DFT results

## Li2PtC2 (space group P-3m1), uniaxial strain ∥ [11-20]: +1%, transverse dimensions constant
LAK results
E(ε) − E(0): 0.169 meV atom⁻¹
longitudinal stress in uniaxial tension (+) or compression (−): 0.562 GPa

## MnFeTe2 (space group P-3m1), +1% uniaxial strain along [0001], other dimensions held
CHGNet 0.3.0 (machine-learned potential) results
E(ε) − E(0): 0.580 meV atom⁻¹
longitudinal stress in uniaxial tension (+) or compression (−): 0.521 GPa

## Nb6AsP5 (space group Imm2), uniaxial strain ∥ [010]: +2.4%, transverse dimensions constant
MACE-MPA-0 (machine-learned potential) results
E(ε) − E(0): 9.237 meV atom⁻¹
longitudinal stress in uniaxial tension (+) or compression (−): 7.440 GPa

## GaAl (space group R-3m), +1.5% (10-10) biaxial strain
LDA results
remark: doubtful
E(ε) − E(0): 1.179 meV atom⁻¹

## Sr2MgWO6 (space group I4/m), uniaxial strain ∥ [001]: +1.6%, transverse dimensions constant
GGA-PBE results
E(ε) − E(0): 2.189 meV atom⁻¹
longitudinal stress in uniaxial tension (+) or compression (−): 3.310 GPa

## hcp La, +1.6% biaxial strain in (0001), no Poisson relaxation
PET-OMat-S (machine-learned potential) results
E(ε) − E(0): 2.701 meV atom⁻¹
avg. in-plane stress (+ = tension): 0.700 GPa

## Ga3AlAsSb3 (space group P3m1), +1% (10-10) biaxial strain
MACE-MPA-0 (machine-learned potential) results
E(ε) − E(0): 1.760 meV atom⁻¹
avg. in-plane stress (+ = tension): 0.981 GPa

## InAl2N3 (space group Cm), +1.2% (010) biaxial strain
GGA-PBE results
E(ε) − E(0): 3.564 meV atom⁻¹
avg. in-plane stress (+ = tension): 3.985 GPa

## GeSi4 (space group R3m), +1% biaxial strain in the (10-10) plane
GGA-PBEsol results
E(ε) − E(0): 2.381 meV atom⁻¹
avg. in-plane stress (+ = tension): 1.885 GPa

## ScGe2SbTe5 (space group P3m1), +1% (0001) biaxial strain
rev-vdW-DF2 results
E(ε) − E(0): 1.396 meV atom⁻¹
avg. in-plane stress (+ = tension): 0.790 GPa

## InGa3Al2P6 (space group Cm), +0.8% (100) biaxial strain
GFN1-xTB (tight binding) results
E(ε) − E(0): 1.278 meV atom⁻¹
avg. in-plane stress (+ = tension): 1.130 GPa

## SnMgO2, sheet, +1.5% uniaxial strain along a shortest lattice vector
PET-OMat-S+D3(BJ) (machine-learned potential) results
E(ε) − E(0): 1.066 meV atom⁻¹
uniaxial stress as force per unit width (positive for tension): 0.579 N/m

## In4PAs3 (space group Pmm2), +2.4% biaxial strain in the (001) plane
PET-OMat-S (machine-learned potential) results
E(ε) − E(0): 7.156 meV atom⁻¹
avg. in-plane stress (+ = tension): 1.628 GPa

## Sc3Al2InN6 (space group C2/m), -1.5% (001) biaxial strain
GGA-PBEsol results
E(ε) − E(0): 6.988 meV atom⁻¹
avg. in-plane stress (+ = tension): -7.247 GPa

## Si2GeO6 (space group C222), -2.4% (001) biaxial strain
rigid-ion Morse (force field) results
E(ε) − E(0): 7.171 meV atom⁻¹
avg. in-plane stress (+ = tension): -3.241 GPa

## Zr2NbN3 (space group P-3m1), +1% (0001) biaxial strain
PET-MAD-S 1.6 (machine-learned potential) results
E(ε) − E(0): 2.481 meV atom⁻¹
avg. in-plane stress (+ = tension): 3.496 GPa

## PbSi4CGe4 (space group Imm2), +3% biaxial strain in (001), no Poisson relaxation
r²SCAN results
E(ε) − E(0): 20.68 meV atom⁻¹
avg. in-plane stress (+ = tension): 5.093 GPa

## Co2CrFe3O8 (space group R-3m), -1.5% biaxial strain in the (0001) plane
MACE-MPA-0 (machine-learned potential) results
E(ε) − E(0): 4.485 meV atom⁻¹
avg. in-plane stress (+ = tension): -4.248 GPa

## HfSiC2 (space group Cm), -2% (001) biaxial strain
LDA results
E(ε) − E(0): 13.16 meV atom⁻¹
avg. in-plane stress (+ = tension): -9.354 GPa

## HfPtPd2Ge2 (space group P2/m), +3.6% shear strain between [100] and [010]
PET-OMAD-S (machine-learned potential) results
E(ε) − E(0): 2.880 meV atom⁻¹
τ_shear: 1.605 GPa

## HfTiGe2 (space group Pmma), +1.5% biaxial strain in (001), no Poisson relaxation
MACE-MPA-0 (machine-learned potential) results
E(ε) − E(0): 8.484 meV atom⁻¹
avg. in-plane stress (+ = tension): 4.890 GPa

## 2H-WSe2 (space group P63/mmc), +4.5% biaxial strain in the (0001) plane, other dimensions held
GFN1-xTB (tight binding) results
E(ε) − E(0): 45.09 meV atom⁻¹
avg. in-plane stress (+ = tension): 7.836 GPa

## Co2AgCu2 (space group R-3m), +2.4% (0001) biaxial strain
PET-OMat-S (machine-learned potential) results
E(ε) − E(0): 12.20 meV atom⁻¹
avg. in-plane stress (+ = tension): 6.029 GPa

## Ti8C5 (space group R-3m), -1.5% (0001) biaxial strain
PET-MAD-S 1.6 (machine-learned potential) results
E(ε) − E(0): 6.919 meV atom⁻¹
avg. in-plane stress (+ = tension): -5.971 GPa

## CaB2PtO6 (space group R-3), +1.5% (10-10) biaxial strain
GGA-PBE results
E(ε) − E(0): 2.699 meV atom⁻¹
avg. in-plane stress (+ = tension): 2.913 GPa

## Sr2SnTiO6 (space group I4/m), -1.5% biaxial strain in (100), no Poisson relaxation
PET-MAD-S 1.6 (machine-learned potential) results
E(ε) − E(0): 7.670 meV atom⁻¹
avg. in-plane stress (+ = tension): -6.719 GPa

## CdHgBe3Se5 (space group Imm2), uniaxial strain ∥ [100]: +2.4%, transverse dimensions constant
vdW-DF2 results
remark: doubtful: it includes the strain energy of another functional's geometry
E(ε) − E(0): -5.383 meV atom⁻¹

## ScGaAl2N4 (space group P4mm), -1% [100] uniaxial strain
GGA-PBEsol results
E(ε) − E(0): 1.295 meV atom⁻¹
longitudinal stress in uniaxial tension (+) or compression (−): -4.402 GPa

## Ag2GaVTe4 (space group I-4), uniaxial strain ∥ [001]: +3%, transverse dimensions constant
SevenNet-0 (machine-learned potential) results
E(ε) − E(0): 4.106 meV atom⁻¹
longitudinal stress in uniaxial tension (+) or compression (−): 1.390 GPa

## BaNiF4 (space group Cmc21), -1.5% [100] uniaxial strain
PET-OMat-S (machine-learned potential) results
E(ε) − E(0): 0.930 meV atom⁻¹
longitudinal stress in uniaxial tension (+) or compression (−): -1.335 GPa

## SnGeSi2O8 (space group Pm), +1% (010) biaxial strain
rigid-ion Morse (force field) results
E(ε) − E(0): 2.618 meV atom⁻¹
avg. in-plane stress (+ = tension): 4.321 GPa

## BiInO3 (space group Pnma), +2% (001) biaxial strain
PBE+D3 results
E(ε) − E(0): 7.076 meV atom⁻¹
avg. in-plane stress (+ = tension): 3.876 GPa